Simulation summary

Pb$_{7}$S$_{2}$SeTe$_{4}$ (R3m) by DFT (PBEsol) -> cell volume per atom 30.3 A^3/atom
CsVN$_{2}$ (Fd$\bar{3}$m) by OFR2 -> E$_{form}$ -1.00 eV per atom
Cd$_{2}$Pb$_{2}$ZnSe$_{5}$ (R3m), cell parameters taken from Cd$_{2}$Hg$_{2}$ZnSe$_{5}$ by DFT (r2SCAN) -> min. optical phonon freq. at Γ (imag. as negative) -41.56 cm⁻¹
Ti$_{3}$SSe$_{3}$Te$_{2}$ (P3m1) by BEEF-vdW -> calculated band gap E$_{g}$ 0.00 eV
YScAu2Ga2 (C2/m) by DFT (PBEsol) -> cell volume per atom 19.0 A^3/atom
MoZr$_{2}$C$_{3}$ (P3m1) by DFT (r2SCAN) -> density of electronic states g(E) within roughly 0.2 eV on either side of the Fermi level 0.605 states/eV per atom
MoWSe$_{4}$ (P$\bar{6}$m2) by SevenNet-l3i5 (machine-learned potential) (remark: doubtful: it includes the strain energy of another functional's geometry) -> E$_{form}$ -0.62 eV per atom
Ta$_{4}$Ru$_{3}$Al (P4/mmm) by hybrid DFT (HSE06) -> calculated band gap E$_{g}$ 0.00 eV